DFT results

Ge$_{2}$Sc (space group Cmcm) (+1% biaxial strain parallel to (001)) was studied in PET-OMat-S (machine-learned potential) (remark: without LO-TO splitting), where its highest phonon wavenumber at q = 0 (without LO–TO splitting) equals 257 cm^-1. Within MACE-MPA-0 (machine-learned potential), AlCu$_{3}$S$_{4}$ (space group I$\bar{4}$2m) (remark: without LO-TO splitting) is found to have a highest phonon wavenumber at q = 0 (without LO–TO splitting) of 390 cm^-1. Within r²SCAN, Cd$_{2}$P$_{4}$SiSn (space group I$\bar{4}$) (remark: without LO-TO splitting) is found to have a highest phonon wavenumber at q = 0 (without LO–TO splitting) of 455 cm^-1. Within SevenNet-0 (machine-learned potential), Cl$_{4}$Cs$_{2}$Yb (space group I4/mmm) (3 GPa) (remark: without LO-TO splitting) is found to have a highest phonon wavenumber at q = 0 (without LO–TO splitting) of 271 cm^-1.